Calculations on a neutral vacant In site (next to 1 Ga and 3 S) in In2Ga2S3Se in P3m1, #156 (32 atoms per supercell) with vdW-DF-cx (remark: doubtful) yield a total magnetization of the cell of 0.343 μB and a maximum local spin moment of 0.102 μB.
Calculations on a N-for-O substitution in B4 MgO (with 6.25% nitrogen) with r2SCAN yield a total magnetization of the cell of 1 μB and a maximum local spin moment of 0.616 μB.
With LDA, we obtain for a neutral Sn vacancy in rutile SnO2 in P42/mnm (under +3% of biaxial strain in the (001) plane, 24-atom cell) a total magnetization of the cell of 3.926 μB and a maximum local spin moment of 0.497 μB.
Calculations on a P-for-S substitution in a sheet of MoSSe (with 12.5% phosphorus) with PBE yield a total magnetization of the cell of 1 μB and a maximum local spin moment of 0.132 μB.